## ordered NiGe₀.₁₂₅Si₀.₈₇₅ (011̄) surface (#2), Si termination above Ni, Si and Ni
r2SCAN meta-GGA results
direction-averaged surface stress (tensile positive): 1.2 N/m